## protolytic elimination of HCl from WOCl4 + PH3 to form WO(PH2)Cl3 in the gas phase
transition-state theory with Eckart tunneling on ωB97M-V//ωB97X-D3(BJ) results
remark: this method missed its lab check on rates
log10 of the rate constant in cm³ molecule⁻¹ s⁻¹ (100 °C, high-pressure limit): -24.1
log10 of the rate constant in cm³ molecule⁻¹ s⁻¹ (200 °C, high-pressure limit): -21.9
log10 of the rate constant in cm³ molecule⁻¹ s⁻¹ (300 °C, high-pressure limit): -20.3
log10 of the rate constant in cm³ molecule⁻¹ s⁻¹ (400 °C, high-pressure limit): -19.2

## anatase-phase TiO2/ZrO2 superlattice with (001) interfaces, 2/1 SL, zero-stress cell, C2/c, axes of ideal anatase ordered a ≤ b, single domain at 0 K, mechanically clamped
r2SCAN+rVV10 with PBEsol's Born charges and ε∞ results
remark: this method missed its lab check
permittivity between fields of ±1 MV/cm (normal to the layers): 21.9
polarization induced by 1 MV/cm (normal to the layers): 1.85 μC/cm²
energy density stored at 1 MV/cm (normal to the layers): 0.92 J/cm³

## SnClF3 + HF → SnF4 + HCl TS (protolysis, gas phase), S = 0 pathway
ωB97X-D3(BJ) results
H-Cl distance (forming bond): 1.48 Å
H-Cl Mayer bond order (forming bond): 0.58

## monoclinic zirconium(IV) oxide, (Ti_Zr + Hf_Zr) complex, charge -1, spin 1/2, about C1 symmetry, nucleus: O with 2 Zr at 2.01 to 2.12 Å and 1 Ti at 2.05 Å, 2.05 Å from the atom with the most spin
HSE results
isotropic ¹⁷O hyperfine coupling a: 4.42 MHz
axial ¹⁷O hyperfine coupling b (A∥ = a + 2b): -1.93 MHz
quadrupole coupling eQVzz/h of ¹⁷O: 0.81 MHz
field-gradient asymmetry η: 0.68
net spin on the atom (in its Voronoi cell): 0.016 electrons
net s spin on the atom (in its PAW sphere): -0.001 electrons

## interstitial In near the amorphous-SiO2-on-amorphous-InGaZnO4 interface (model 2), depth of 3.7 Å in amorphous SiO2 from interface 2, 4 O neighbor(s) in charge state +3, 1 O neighbor(s) in charge state +1
r²SCAN results
remark: one site in one model; includes a wider rearrangement of the stack; not converged with the cell's size; an unsure charge correction; the same calculation in HSE06 missed its lab check
effective correlation energy U (charge +2): -1.13 eV

## the reaction SiI3OCH3* → CH3O* + SiI3* on Si-terminated HfSi(210) (axes b < c < a)
harmonic transition-state theory on optB88-vdW//rev-vdW-DF2 results
remark: the same calculation in rev-vdW-DF2 missed its lab check on barriers; an adsorbate has partly split; the path may rise further; it probably has a faster way to split; only an estimate, as no saddle converged
log10 of the forward rate constant in s⁻¹ (200 °C): 9.4
log10 of the forward rate constant in s⁻¹ (300 °C): 9.8
log10 of the forward rate constant in s⁻¹ (400 °C): 10.1
log10 of the backward rate constant in s⁻¹ (300 °C, per site at unit coverages): 3.8

## the reaction C2H5* → CH3* + CH2* on Co/Si-terminated CoSi2(110)
harmonic transition-state theory on RPBE//rev-vdW-DF2 results
log10 of the forward rate constant in s⁻¹ (200 °C): -2.9
log10 of the forward rate constant in s⁻¹ (300 °C): -0.1
log10 of the forward rate constant in s⁻¹ (400 °C): 1.8
log10 of the backward rate constant in s⁻¹ (300 °C, per site at unit coverages): -1.6

## 3C-carborundum [F-43m], (O_C + C_Si) complex, 3C polytype, charge +1, spin 1/2, about C3v symmetry, nucleus: C with 4 Si at 1.88 to 1.89 Å, 5.13 Å from the atom with the most spin
HSE results
isotropic ¹³C hyperfine coupling a: 7.80 MHz
axial ¹³C hyperfine coupling b (A∥ = a + 2b): 0.13 MHz
net spin on the atom (in its Voronoi cell): 0.002 electrons
net s spin on the atom (in its PAW sphere): 0.001 electrons
net p spin on the atom (in its PAW sphere): 0.001 electrons

## O vacancy near the interface of orthorhombic HfO2(100) on amorphous SiO2, 5.8 Å into orthorhombic HfO2 from interface 1, site bonded to 3 Hf
HSE results
remark: one site in one model; this method missed its lab check
isotropic Hf-177 hyperfine coupling of the atom with the most spin (charge state -1): -39.4 MHz

## gas-phase protolysis Pt(CH3)(cod)I + HI → Pt(cod)I2 + CH4, cod: 1,5-cyclooctadiene
PW6B95-D3(BJ)//ωB97X-D3(BJ) results
remark: the same calculation in ωB97M-V missed its lab check on activation energies
activation enthalpy at 298 K (from separated reactants, singlet path): 49.6 kJ/mol

## a-InGaZnO4 obtained at a quenching rate of 3 K ps⁻¹, mean spectrum of 64 random O atoms, no defects, spectrum broadened by 1 eV and calibrated in energy to the experimental ZnO peak
LAK with a full core hole on r2SCAN geometries results
remark: such values missed their lab check; a learned potential made the glass
onset of the O K-edge absorption (where the cross-section reaches 0.25 Mb): 532.03 eV
centroid of the O K-edge absorption (over 528 to 548 eV): 538.50 eV
peak energy of the O K-edge absorption (the only peak): 534.4 eV

## amorphous phase of In-Ga-Zn-O with 1:3:6 cation stoichiometry, Zn atom (bonded to 4 O; 3.85 Å from the defect) at an O vacancy holding two H (charge +2; as one H on metal and a hydroxyl; the missing O was bonded to 2 Ga and 1 Zn; nearest metals Ga at 1.8 Å, Ga at 1.9 Å, Zn at 2.6 Å, Zn at 3.2 Å and Ga at 3.4 Å)
r²SCAN results
remark: such values missed their lab check; a learned potential made the glass
quadrupole coupling C_Q of ⁶⁷Zn: 15.9 MHz
field-gradient asymmetry η: 0.60

## MoSi2 growth on Si-terminated h-MoSi2(10-11) by thermal ALD with sequential MoOCl4 and SiH3N(CH3)2 pulses, doses: 10 Pa for 2 s then 100 Pa for 10 s, with 5 s purges
a mean-field microkinetic model on optB88-vdW//rev-vdW-DF2 (worse than guessing on published processes) results
remark: this model missed its lab check; some by-products' volatility is assumed; saturation is unsure, as dense layers rebuild the surface; no growth of MoSi2, with solid MoCl2 favoured; that may be false, as this functional puts deposition too far uphill
net Mo growth per cycle (100 °C): 0.00 atoms/nm²
net Si growth per cycle (100 °C): 0.00 atoms/nm²

## amorphous phase of In-Ga-Zn-O with 2:3:1 cation stoichiometry, O atom (bonded to 3 In; 3.97 Å from the defect) at an O vacancy with one H 2.9 Å away (charge -1; as H on metal; the missing O was bonded to 1 In and 2 Ga; the metals nearest to the vacant site are Ga at 1.4 Å, Ga at 1.6 Å, In at 2.2 Å, Ga at 2.8 Å and Ga at 3.5 Å)
r²SCAN results
remark: such values missed their lab check; a learned potential made the glass; metals trap two of the electrons, and in HSE06 such forms are almost never as stable as charge +1
quadrupole coupling C_Q of ¹⁷O: 5.36 MHz
field-gradient asymmetry η: 0.79

## zinc-blende gallium monophosphide [F-43m], (V_P + Mg_Ga) complex, ground-state structure at each charge state q
r²SCAN results
remark: not checked against measurements
relaxation volume (charge -1, Fermi level at the valence band top): -12.1 Å³
relaxation volume (charge -1, Fermi level at the conduction band bottom): -9.0 Å³
slope of the formation energy with tensile biaxial strain in the (001) plane (charge -1, Fermi level at the valence band top, minimum over orientations): 43 meV/%
slope of the formation energy with tensile biaxial strain in the (001) plane (charge -1, Fermi level at the valence band top, maximum over orientations): 142 meV/%
slope of the formation energy with tensile strain under uniaxial stress along [110] (charge -1, Fermi level at the valence band top, minimum over orientations): -8 meV/%
slope of the formation energy with tensile strain under uniaxial stress along [110] (charge -1, Fermi level at the valence band top, maximum over orientations): 88 meV/%

## β-Ga2O3 (C2/m) with I on 5.56% of the O sites (3.2×10²¹ cm⁻³), periodic array of neutral dopants, site beside 3 Ga (1 of them tetrahedral), at the undoped r2SCAN lattice, no spin-orbit coupling
HSE06 on r2SCAN geometries results
remark: this method missed its lab check
theoretical change in the band gap (undoped host with as many electrons in jellium): -0.297 eV
rise of the absorption edge (undoped host with as many electrons in jellium): 1.768 eV
optical effective mass (undoped host with as many electrons in jellium): 0.539 m_e
unscreened plasma energy (undoped host with as many electrons in jellium): 2.85 eV

## Sc- and P-codoped o-Hf0.5Zr0.5O2 (Pca2₁), Sc at 9.38% and P at 9.38% of the cation sublattice, cell and ions relaxed to zero stress, single Hf13Zr13Sc3P3O64 SQS cell
r2SCAN+rVV10 results
remark: not checked against measurements
Hill bulk modulus: 184 GPa
Hill shear modulus: 76 GPa

## vanadium(III) nitride (VN) [P-6m2], Sc diffusing by the vacancy mechanism, V-site substitutional–vacancy pair, vacancy also on the V site
r²SCAN results
remark: this method missed its lab check; a structure wasn't relaxed in its final electronic state
activation energy of diffusion at a fixed vacancy concentration: 1.76 eV

## gallium monoarsenide (GaAs) [F-43m], substitutional P on the As site at the As core of a Lomer dislocation, Burgers vector 1/2⟨110⟩, line along ⟨110⟩, glide plane (001), core structure: 5/7 ring, one defect per 16.0 Å of line
HSE06 on r2SCAN geometries results
remark: the same calculation in r2SCAN missed its lab check in Si; the crystal between the cell's cores is strongly sheared
binding energy to the dislocation (positive if they attract, Fermi level 0.28 eV above the valence band): 0.30 eV
binding energy to the dislocation (positive if they attract, Fermi level 0.69 eV above the valence band): 0.30 eV

## a shorted capacitor of polar (Pca21) Hf0.5Zr0.5O2 (111) between Rh(111) electrodes, 6 cation planes thick, ordered alloy, fcc Rh strained to fit the film, abrupt single-domain model, polarization counted from cubic fluorite, polarized from bottom to top, with one O vacancy just under cation plane 6 from the bottom (by its place in the cubic fluorite), on a site that is fourfold in the bulk, one per 45 Å², neutral cell, planes counted from the interface that the polarization points away from
r2SCAN+rVV10 results
remark: not checked against measurements
defect-induced band shift relative to the Fermi level in cation plane 1: -0.06 eV
defect-induced band shift relative to the Fermi level in cation plane 2: -0.12 eV
defect-induced band shift relative to the Fermi level in cation plane 3: -0.21 eV
defect-induced band shift relative to the Fermi level in cation plane 4: -0.27 eV
defect-induced band shift relative to the Fermi level in cation plane 5: -0.42 eV
defect-induced band shift relative to the Fermi level in cation plane 6: -0.03 eV

## Si(111) surface with each topmost Si atom bonded to one H atom, etch step (*Si)GeF3 → *SiF + GeF2(g) (GeF2 leaving), A_cell = 1.15 nm²
RPBE//r2SCAN+rVV10 results
remark: r2SCAN+rVV10 missed its lab check on desorption
reaction energy (to the separated products): -0.25 eV

## post-reactive complex in the gas-phase reaction of Hf(CH3O)4 with HI to give Hf(CH3O)3I and CH3OH, singlet state
ωB97X-D3(BJ) results
Hf-O distance (bond that the reaction breaks): 2.32 Å
Hf-O Mayer bond order (bond that the reaction breaks): 0.31
H-I distance (bond that the reaction breaks): 2.86 Å
H-I Mayer bond order (bond that the reaction breaks): 0.03
Hf-I distance (bond that the reaction forms): 2.80 Å
Hf-I Mayer bond order (bond that the reaction forms): 0.78

## α-Al2O3(0001) with mixed termination after chlorination, 5.1 terminal Cl and 5.1 bridging OH per square nanometre, surface O atom (bonded to 3 Al, and to Zr of the adsorbate; 2.4 Å below the adsorbate-free surface's top heavy atom) beside the adsorbed product of the step O-H* + Zr(NMe2)4 → O-Zr(NMe2)3* + HNMe2, surface concentration Γ = 0.73 nm⁻²
HSE06 ΔSCF on r2SCAN+rVV10 geometries results
remark: its lab check passed, but had no case like this; the product may have lower forms
core-level O 1s binding energy (from the vacuum level of the adsorbate-free surface, calibrated to one measured line): 538.18 eV
core-level O 1s binding-energy shift (relative to the substrate's own line): 0.10 eV

## tungsten hemicarbide (W2C) [P-31m], Mg impurity, chemical potentials bounded by the elemental phases or spontaneous vacancy formation, competing compounds not considered
r²SCAN results
remark: this method missed its lab check
equilibrium activation energy of diffusion by W vacancies, from its most stable site (W-rich): 4.54 eV
equilibrium activation energy of diffusion by W vacancies, from its most stable site (C-rich): 4.49 eV

## anatase (titanium(IV) oxide), (H_i + Mg_Ti) complex, charge 0, spin 1/2, about Cs symmetry, nucleus: Mg with 6 O at 2.04 to 2.18 Å, part of the defect, 2.18 Å from the atom with the most spin
HSE results
remark: this charge is never the stable one; the isotropic part lacks core polarization
principal ²⁵Mg hyperfine value (smallest in size): 0.95 MHz
principal ²⁵Mg hyperfine value (middle in size): 1.71 MHz
principal ²⁵Mg hyperfine value (largest in size): 1.75 MHz

## planar-constrained hexagonal h-AlN with 8.33% of the cations replaced by Mg and 8.33% by Hf, wz (0001) in-plane lattice, ε∥ = -1%, 1 SQS, Al40Mg4Hf4N48
DFT-LDA results
remark: not checked against measurements
energy relative to the wurtzite film: 367.7 meV per formula unit

## amorphous In-Ga-Zn oxide (In:Ga:Zn = 3:2:1), O atom (of a hydroxyl; neighbours Zn at 2.01 Å (which has 4 O), Ga at 2.03 Å (5 O), Zn at 2.12 Å (4 O); H at 0.992 Å; 0.99 Å from the defect) at interstitial H (charge +1; as a hydroxyl; nearest metals Ga at 2.4 Å, Zn at 2.4 Å, Zn at 2.6 Å, In at 2.6 Å and In at 2.7 Å)
LAK on r2SCAN geometries results
remark: such values missed their lab check; a learned potential made the glass
quadrupole coupling C_Q of ¹⁷O: -4.84 MHz
field-gradient asymmetry η: 0.66

## gas-phase dissociative electron attachment e⁻ + BMe3(PMe3) → BMe2(PMe3)⁻ + CH3
B2GP-PLYP-D3(BJ)//ωB97X-D3(BJ) results
remark: not checked against measurements
thermochemical threshold energy at 0 K: 3.86 eV

## rutile SnO2 [P42/mnm], Ir on Sn's site, charge +1, spin 1, about D2h symmetry, nucleus: Sn with 6 O at 2.06 to 2.07 Å, 4.77 Å from the atom with the most spin, mean of 4 alike
HSE results
remark: the isotropic part lacks core polarization
isotropic ¹¹⁹Sn hyperfine coupling a: 2.13 MHz
axial ¹¹⁹Sn hyperfine coupling b (A∥ = a + 2b): -0.23 MHz

## β-Si3N4 (10-10) surface without adsorbates, Zn atom (bonded to 2 C, and to 2 N of the surface) of intact adsorbed ZnEt2, surface concentration Γ = 0.76 nm⁻²
r2SCAN on r2SCAN+rVV10 geometries results
remark: at best metastable, as a reacted form is lower
Bader charge of Zn (ground state): 0.97 e
Bader charge of Zn (with the core hole, counting its charge): 1.52 e
adsorbate's gain of Bader electrons with the core hole (which overstates the charge transfer): 0.26

## gaseous SiCl2(OH2), name: aquadichlorosilicon
binary-encounter-Bethe (BEB) theory on Hartree-Fock orbitals with an ωB97M-V threshold results
remark: this method missed its lab check
peak total electron-impact ionization cross section: 11.6 Å²

## near-interface hydrogen interstitial in a-Al2O3/bixbyite-In2O3(001), 2.6 Å from interface 2 on the bixbyite In2O3 side, q = +1: bonded to 1 O, q = -1: bonded to 1 In
HSE results
remark: one site in one model
net spin moment (charge state +1): 0.00 μB
length of the H atom's shortest bond, to O (charge state +1): 0.974 Å
intrinsic atomic orbital (IAO) charge of the H atom (charge state +1): 0.38 e